Task: estimate the r²SCAN+rVV10 result for tetragonal Li2AgAsSe4 (I-4, tetragonal).
Answer: ⟨q_Bader⟩(Li) 0.88 e, ⟨q_Bader⟩(Ag) 0.31 e, ⟨q_Bader⟩(As) 0.70 e and ⟨q_Bader⟩(Se) -0.70 e

Q: What does DFT (r2SCAN) give for tetragonal Sc2ZnIn (P4/mmm, tetragonal)?
A: The V_zz(Sc) is 0.07 ×10²¹ V/m², the scandium electric field gradient (EFG) asymmetry parameter is 0.97, the modulus of the scandium nuclear quadrupole coupling e²Qq/h is 0.377 MHz, the position of the highest-frequency peak in the scandium NQR spectrum is 0.073 MHz, the V_zz(Zn) is -1.03 ×10²¹ V/m² and the zinc electric field gradient (EFG) asymmetry parameter is 0.00.

Q: What does DFT (r2SCAN) give for hexagonal Ba2Sr3Al5Sn (P-6m2, hexagonal)?
A: The V_zz(Ba) is 0.08 ×10²¹ V/m², the barium electric field gradient (EFG) asymmetry parameter is 0.00, the modulus of the barium nuclear quadrupole coupling e²Qq/h is 0.443 MHz, the position of the highest-frequency peak in the barium NQR spectrum is 0.221 MHz, the V_zz(Sn) is -2.33 ×10²¹ V/m² and the tin electric field gradient (EFG) asymmetry parameter is 0.00.

Task: estimate the DFT (r2SCAN) result for YTi4Ir5 (P4/mmm).
Answer: mean imaginary dielectric constant ε₂ due to interband transitions at wavelengths of 800 to 2500 nm 35

Task: estimate the hybrid DFT (HSE06) result for orthorhombic CsTcO4 (Pnma, orthorhombic).
Answer: computed band gap 5.1 eV

Task: estimate the r²SCAN+rVV10 result for triclinic C6H10NO5P (P-1, triclinic).
Answer: number of electrons in occupied 2p states per C atom 2.8, occupied C 2p band centre relative to the VBM -4.64 eV, number of electrons in occupied 1s states per H atom 0.6, occupied H 1s band centre relative to the VBM -5.91 eV, number of electrons in occupied 3p states per P atom 1.1 and occupied P 3p band centre relative to the VBM -4.98 eV

Q: What does DFT (r2SCAN) give for La2Th (I4/mmm)?
A: The mean La Bader volume is 33.7 Å3 and the mean Th Bader volume is 38.6 Å3.

Q: What does DFT (r2SCAN) give for NASICON-type KHf2(PO4)3?
A: The in-plane (ab) electron effective mass is 8.7 m₀ and the m_e* along c is 2.5 m₀.